MS-B86bl predicts that Ni5Cu3 (Cmmm) (remark: doubtful: it includes the strain energy of another functional's geometry) has a ΔEf of 0.1 eV per atom.
TM predicts that GaNiPtLi (#216) has a ΔEf of -0.5 eV per atom.
MACE-MPA-0 (machine-learned potential) predicts that SnY4La4Ge3O2 (#38) has a ΔEf of -1.5 eV per atom.
PBEsol predicts that Pb5S2Te3 (#166) has a ΔEf of -0.4 eV per atom.
PBEsol predicts that SbAlO3 (#8) has a ΔEf of -2.2 eV per atom.
r²SCAN gives PdSi4 (#68) a ΔEf of 0.1 eV per atom.
SevenNet-l3i5 (machine-learned potential) gives Cd2Pb2S3Te (#160) a ΔEf of -0.5 eV per atom.
MACE-MPA-0 (machine-learned potential) gives SrGe3Te4 (Pm) a ΔEf of -0.5 eV per atom.
r2SCAN+D3(BJ) gives SbS3 (P-1) a ΔEf of -0.1 eV per atom.
WC gives Pd2RhFe (#123) (remark: doubtful: it includes the strain energy of another functional's geometry) a ΔEf of 0.0 eV per atom.
PBEsol predicts that Lu2SbO2 (#139) has a ΔEf of -2.7 eV per atom.
SevenNet-l3i5 (machine-learned potential) gives ScYCO (#186) a ΔEf of -1.8 eV per atom.
SevenNet-0 (machine-learned potential) gives PdNb3 (#223) a ΔEf of -0.2 eV per atom.
AM05 predicts that Ga4NAs2Sb (#160) (remark: doubtful: it includes the strain energy of another functional's geometry) has a ΔEf of -0.1 eV per atom.
PBEsol gives SrCaPBr (#160) a ΔEf of -1.6 eV per atom.
r²SCAN gives Ga2AlB2P5 (R3m) a ΔEf of -0.3 eV per atom.
vdW-DF gives Zn8SSe7 (#156) (remark: doubtful: it includes the strain energy of another functional's geometry) a ΔEf of -0.7 eV per atom.
MACE-MPA-0 (machine-learned potential) predicts that beta-quartz-type aluminum phosphate has a ΔEf of -2.8 eV per atom. When AlPO4 (berlinite, P3121) is measured, the formation enthalpy is -1692 kJ/mol, or -2.9227 eV/atom (298 K).
r²SCAN gives Ag6InSn (P-6m2) a ΔEf of 0.0 eV per atom.
PET-MAD-S 1.6 (machine-learned potential) predicts that CuRbF6 (#166) has a ΔEf of -1.6 eV per atom.
r²SCAN predicts that Zr3CP (Cmcm) has a ΔEf of -1.2 eV per atom.
PBEsol predicts that ZrLa2O2 (#139) has a ΔEf of -1.8 eV per atom.
LDA gives NbHf2TiO8 (#21) (remark: doubtful: it includes the strain energy of another functional's geometry) a ΔEf of -3.5 eV per atom.
HSE06 predicts that Ba6K3SbAs2O3 (#12) has a ΔEf of -1.6 eV per atom.
r2SCAN-L gives MgLi2TiS4 (I-42m) a ΔEf of -1.5 eV per atom.
rev-vdW-DF2 gives MoSeTe (#2) a ΔEf of -0.4 eV per atom.
SevenNet-0+D3(BJ) (machine-learned potential) gives RbCs3Se2 (#69) a ΔEf of -1.1 eV per atom.
PBEsol predicts that Co5Ca (#191) has a ΔEf of 0.1 eV per atom.
r²SCAN gives Ga2In2STe3 (#156) (remark: doubtful: it includes the strain energy of another functional's geometry) a ΔEf of -0.5 eV per atom.
LDA gives HfBi2SrO6 (#146) (remark: doubtful: it includes the strain energy of another functional's geometry) a ΔEf of -2.5 eV per atom.
PET-OMat-S (machine-learned potential) predicts that Ge10SSeTe8 (#12) has a ΔEf of -0.1 eV per atom.
MACE-MPA-0 (machine-learned potential) predicts that Bi2SrBaO6 (#8) has a ΔEf of -2.0 eV per atom.